At the DFT-PBEsol level, cubic AuFe4Ti (space group F-43m) (remark: doubtful) shows an elastic constant C44 of 125.0 GPa, a highest spin moment of any atom of 1.837 μ_B, a VRH Poisson's ratio of 0.278, a longitudinal sound speed in the polycrystalline material of 5.652 km s⁻¹, a S-wave velocity of the polycrystalline material of 3.133 km s⁻¹ and a Debye temperature (elastic) of 448.8 K.

At the PET-OMAD-S (machine-learned potential) level, In3Al3As2N3Sb (space group Cm) shows a polycrystalline shear modulus in the Voigt-Reuss-Hill approximation of 34.76 GPa, an E_Hill of 92.04 GPa, an ω_max(Γ) of the simulation cell of 684.7 cm⁻¹, a VRH Poisson's ratio of 0.324, a longitudinal sound speed in the polycrystalline material of 4.987 km s⁻¹ and a S-wave velocity of the polycrystalline material of 2.546 km s⁻¹.

According to PET-OMAD-S+D3(BJ) (machine-learned potential), AlB3N4 (space group P-43m) (-1.5% uniaxial strain along [110], other dimensions held) has an E_strain of 3.246 meV per atom and a stress along the uniaxial loading direction (positive for tension) of -10.40 GPa.

According to DFT (r2SCAN), tetragonal Ga2Rh3Zn (space group P4/mmm) has a density of 10.60 g cm⁻³, a mean distance to the closest neighbouring atom of 2.571 Å, a lattice parameter a of 2.994 Å, a unit-cell parameter c of 8.976 Å and a mean distance d_avg of the 8 nearest atoms from the Rh site of 2.592 Å.

At the DFT-PBEsol level, PdSnSb (space group F-43m) shows a lowest optical-branch frequency at the BZ center (negative for an imaginary mode) of 115.8 cm⁻¹.

According to DFT-PBEsol, InGa3As3Sb (space group Pm) has a Debye temperature (elastic) of 272.5 K.

At the DFT (r2SCAN) level, tetragonal BeCu2GeTe4 (space group I-4) shows a ΔH_f of -0.21 eV per atom.

According to DFT-PBEsol, monoclinic LaSb2 (space group P21/c) has a volume per atom of 29.3 Å^3/atom.